Simulation summary

crystal & space group & case & functional & result \\
\hline
AuSn & P6$_3$/mmc, No. 194 & NiAs-type structure & DFT (r2SCAN) & Bader charge of Sn (on the site beside 6 Au) 0.69 e; Bader charge of Au (on the site beside 2 Au and 6 Sn) -0.69 e \\
diamond-cubic Ge & - & Sn–As complex (Sn$_{\mathrm{Ge}}$–As$_{\mathrm{Ge}}$), at the measured lattice, charge +1, atom: Sn with 3 Ge at 2.58 to 2.59 Å and 1 As at 2.63 Å, part of the defect & DFT (r2SCAN) & Bader charge of Sn (ground state) 0.43 e \\
TaB$_2$ & P6/mmm, No. 191 & Sn replacing B & DFT (r2SCAN) & Bader charge of Sn -0.37 e; magnetic moment of Sn 0 μB; relaxation volume 21.6 Å³; shortest Sn-B distance 2.09 Å; shortest Sn-Ta distance 2.65 Å \\
TiTaN$_2$ & I4$_1$/amd, No. 141 & Sn replacing Ti, an ordered alloy & DFT (r2SCAN) & Bader charge of Sn 2.16 e; magnetic moment of Sn 0 μB; relaxation volume 8.1 Å³; shortest Sn-N distance 2.15 Å \\